DFT results

DFT-LDA run on ordered Zn0.5Cd2.5WN4 (space group P1) (remark: doubtful: it includes the strain energy of another functional's geometry) finished: mixing enthalpy with respect to Pmn21 Zn3WN4 and Pmn21 Cd3WN4 = 5.316 meV atom⁻¹